Computed values

| Compound | Symmetry | Method | Remark | Result |
|---|---|---|---|---|
| zirconium diselenide | P6_3mc | HSE06 + spin-orbit coupling | - | Seebeck coefficient along a at zero doping and T = 600 K -80 μV/K; Seebeck coefficient along a at zero doping and T = 900 K -102 μV/K; intrinsic c-axis thermopower at 600 K 878 μV/K; intrinsic c-axis thermopower at 900 K 627 μV/K |
| GeSiSe3 | C2/m | HSE06 + spin-orbit coupling | - | thermopower S (undoped, T = 900 K) -387 μV/K |
| palladium(II) selenide | P4_2/m | r²SCAN + spin-orbit coupling | The undoped crystal's own electrons and holes change the coefficient by 10 μV/K or more up to 10²⁰ per cm³ at 300 K, up to 10²¹ at 600 K and up to 10²¹ at 900 K, and the second set's often at heavier doping and lower temperature too. Those values, of which some even have their sign reversed, hang on the overlap, and on giving electrons and holes the same relaxation time. r2SCAN can close a real gap. HSE06 gives these bands a gap of 0.29 eV | thermopower S (undoped, T = 300 K) 10 μV/K; thermopower S (undoped, T = 600 K) -8 μV/K; thermopower S (undoped, T = 900 K) -38 μV/K |
| tungsten monohydride | P6_3/mmc | r²SCAN + spin-orbit coupling | The undoped crystal's own electrons and holes change the coefficient by 10 μV/K or more up to 10²¹ per cm³ at 300 K, up to 10²¹ at 600 K and up to 10²¹ at 900 K, and the second set's often at heavier doping and lower temperature too. Those values hang on the overlap, and on giving electrons and holes the same relaxation time. r2SCAN can close a real gap | Seebeck coefficient along a at zero doping and T = 300 K -4 μV/K; Seebeck coefficient along a at zero doping and T = 600 K -5 μV/K; Seebeck coefficient along a at zero doping and T = 900 K -5 μV/K; intrinsic c-axis thermopower at 300 K 3 μV/K; intrinsic c-axis thermopower at 600 K 6 μV/K; intrinsic c-axis thermopower at 900 K 7 μV/K |
| CaBi4S7 | Cm | HSE06 + spin-orbit coupling | - | thermopower S (undoped, T = 600 K) -390 μV/K; thermopower S (undoped, T = 900 K) -333 μV/K |
| LaY2N3 | C2/m | r²SCAN + spin-orbit coupling | The undoped crystal's own electrons and holes change the coefficient by 10 μV/K or more up to 10¹⁸ per cm³ at 600 K and up to 10¹⁹ at 900 K, and the second set's often at heavier doping and lower temperature too. Those values, of which some even have their sign reversed, hang on the gap, and on giving electrons and holes the same relaxation time. r2SCAN usually makes a gap too narrow. HSE06 gives these bands a gap of 1.04 eV | S (undoped, third-best conducting axis, 300 K) -243 μV/K; S (undoped, third-best conducting axis, 600 K) -290 μV/K; S (undoped, third-best conducting axis, 900 K) -219 μV/K |
| CaGa2P2 | P6_3/mmc | HSE06 + spin-orbit coupling | - | thermopower S (undoped, T = 600 K) 64 μV/K; thermopower S (undoped, T = 900 K) 10 μV/K |
| Ba2Pd(PO4)2 | C2/m | r²SCAN + spin-orbit coupling | The holes are so heavy that they may hop rather than move in bands, which the calculation assumes | intrinsic thermopower along the most conductive direction at 900 K -474 μV/K; Seebeck coefficient S of the undoped material at 900 K along the axis of second-highest conductivity 162 μV/K; S (undoped, third-best conducting axis, 900 K) 107 μV/K |